First-principles data

nickel ruthenium rhenium oxide (Ni2RuRe3O12) (Cmmm, #65) by r2SCAN → magnetization M 0.17 μB per atom
rubidium niobium molybdenum oxide (RbNb3Mo2O14) (R-3m, #166) by DD-r²SCANH with spin-orbit coupling → DD-r²SCANH Eg(min. direct) − Eg(fundamental) 0.00 eV
Ga(OH)2F (C2, #5) by r2SCAN → CBM effective mass 0.42 m0
Sc3Cu5 intermetallic (P4/mmm, #123) by r2SCAN → E_form -0.24 eV per atom
aluminum hafnium nitride (AlHf4N3) (P63/mmc, #194) by r2SCAN → E_form -1.54 eV per atom
Eu3Pt2 intermetallic (R-3, #148) by r2SCAN → V/N 26.9 Å^3/atom
TlAt(0 1 0) surface (Cmcm, #63) by HSE06, as a correction to r²SCAN+rVV10 (remark: about 0.4 eV more on a face of like energy) → ionization energy (HSE06) 5.01 eV, E_vac − E_CBM (HSE06, most stable face) 3.09 eV
YMgNiBi2 intermetallic (R3m, #160) by HSE06+D3 → E_form -0.64 eV per atom